First-principles data

[LDA] NbNi6Sn (P4/mmm): N(E) within ~0.2 eV of E_F = 0.613 states/eV per atom